La1 O1, (110)-oriented slab, ≈10 Å thick, La → Er substitution at the outermost La sites by PBEsol => density of states within about 0.2 eV of the Fermi level 1.525 states/eV per atom, spin polarisation near the Fermi level -53.29 %, largest spin moment on one atom 2.364 μB
MoIr in P4/mmm, (110) surface, 7.7 Å film by LDA (remark: doubtful: it includes the strain energy of another functional's geometry) => surface energy 3.64 J/m2
LiTaCoAl in F-43m by PBEsol => longitudinal speed of sound in a polycrystal 5.900 km/s, transverse speed of sound in a polycrystal 3.509 km/s, elastic Debye temperature 495.4 K
Nb1 Ta4 Te4 in No. 87 by PBEsol => elastic constant C33 113.2 GPa, elastic constant C44 65.88 GPa, highest zone-centre vibration of the computed cell 223.7 cm⁻¹, Poisson's ratio (Hill average) 0.322, longitudinal speed of sound in a polycrystal 3.659 km/s, transverse speed of sound in a polycrystal 1.874 km/s